First-principles data

Task: estimate the r2SCAN+rVV10 result for the reaction SiH3CH3(g) → SiH2CH3* + H* (dissociative adsorption; SiH2CH3 goes to the Sb atom and H to the Si atom) at the two atoms of one dimer (bare Si and bare Sb) on clean silicon (001) surface with a 2×1 reconstruction (cell cross-section 2.36 nm² parallel to the surface).
Answer: d(Si–Sb) at the TS (bond formed) 2.98 angstrom, d(H–Si) at the TS (bond formed) 1.54 angstrom, d(Si–H) at the TS (bond cleaved) 1.97 angstrom and lower limit of the transition-state imaginary frequency 216 1/cm